Formula	Space group	Case	Theory	Remark	Result
CaTe3O8	C2/c	gap: HSE06, wavelength: 589, thickness: 500	r2SCAN	-	theoretical Kane energy of the transition across the least direct gap 0.00 eV
V3NbO8	Cm	-	r2SCAN+U	-	shear modulus 56 GPa; Young's modulus 151 GPa
Sn2CuAs3	Cc	-	PBEsol	-	shear modulus 28 GPa; Young's modulus 73 GPa
K2GeH6	Fm-3m	-	r2SCAN+rVV10	-	volume 13 Å³ per atom
Ti3LiN4	Cmmm	-	r2SCAN	-	lowest optical vibration at Γ 119 cm⁻¹; highest vibration at Γ, without the longitudinal shift 687 cm⁻¹
SnPr3N	Pm-3m	-	r2SCAN+rVV10	4f levels left out	theoretical band gap 0.0 eV
CaSe3O8	C2/c	-	HSE06	-	net magnetic moment 0.0 μB per atom
MgSrCl4	I4_1/a	-	r2SCAN+rVV10	-	lattice thermal conductivity along a at 300 K by the Boltzmann equation in r2SCAN 1.28 W/(m K); lattice thermal conductivity along b at 300 K by the Boltzmann equation in r2SCAN 1.28 W/(m K); lattice thermal conductivity along c at 300 K by the Boltzmann equation in r2SCAN 1.14 W/(m K); free path beyond which half of the heat is carried at 300 K by the Boltzmann equation in r2SCAN 9.3 nm; mean lattice thermal conductivity with one isotope of each element at 300 K by the Boltzmann equation in r2SCAN 1.24 W/(m K); share of the heat-carrying phonons' scattering that is by four-phonon collisions at 300 K by the Boltzmann equation in r2SCAN 13.0 %
SnCdCu2Se3S	Cm	-	r2SCAN	-	formation energy -0.5 eV per atom
InB3O6	Pca2_1	-	HSE06	-	theoretical least direct gap 4.27 eV; theoretical band gap with spin-orbit coupling 3.93 eV
In4GeSb2Te	I-42m	-	r2SCAN	-	density 5.51 g/cm³; energy above competing phases -3 meV/atom
pseudocubic Si3P4	P-43m	-	r2SCAN	-	electronic permittivity by r2SCAN 11.58